Calculated properties

[HSE06-D3(BJ)//r²SCAN+rVV10 with a CCSD(T) cluster correction] (101)-oriented alpha-cristobalite SiO2 with a silanol number of 4.9 OH/nm2 (all single silanols), reaction O-Al(iBu)2* + H2O → O-Al(iBu)(OH)* + isobutane (co-reactant's ligand exchange; following O-H* + Al(iBu)3 → O-Al(iBu)2* + isobutane; the grafted Al is bonded to one O and one OH of the surface), 1.63 nm² surface cell (remark: not checked against measurements): reaction energy after byproduct desorption, relative to the separated reactants = -1.01 eV, reaction energy from isolated reactants to adsorbed products (before desorption) = -1.36 eV, energy change on desorption of the product molecule (adsorbed → gas) = 0.35 eV
[PBE0-D3(BJ) on r²SCAN+rVV10 geometries] H-free amorphous silicon oxycarbide with 9 at.% C (Si42C10O64 model), reaction Si-C + CH3OH → Si-OCH3 + H-C of one molecule with one Si-C bond, attack at Si with 2 O and 2 C nearest neighbors, breaking a typical 1.93 Å bond to C, which has 4 Si neighbors and bond angles of 109°, 113° and 117° with that bond (remark: the same calculation in r2SCAN+rVV10 missed its lab check on reaction energies; the glass is a bond-switching model; other bonds change too): overall reaction energy from the free gas molecule and guest-free glass to the product (negative if downhill) = -0.37 eV